crystal & case & method & remark & (+6/+5) charge transition level above the VBM of amorphous InGaZnO4 [eV] \\
\hline
V_O with 2 N substituting for 2 adjacent O, near the amorphous Al2O3/amorphous InGaZnO4 interface & a-Al2O3 side of interface 1, d = 0.6 Å & HSE06 hybrid DFT & one site in one model; one charge is only metastable; involves a charge at which two N have bonded as N2 or its anion; the defect moves or rebonds away from this site; includes a wider rearrangement of the stack; an unsure charge correction; this method missed its lab check & 4.60 \\